First-principles data

Calculations on ScMnFeGe (F-43m) with DFT-r2SCAN yield a net magnetic moment of 1.06 μB per atom.
With DFT-r2SCAN, we obtain for LaVOS<sub>2</sub> (Pnma) a formation energy of -2.37 eV per atom.
With DFT-r2SCAN, we obtain for BaZn<sub>2</sub>(PO<sub>4</sub>)<sub>2</sub> (P321) a formation energy of -2.50 eV per atom.
With r2SCAN+U, we obtain for FeIn<sub>2</sub>O<sub>4</sub> (I4<sub>1</sub>/amd) a volume of 13.0 Å³ per atom.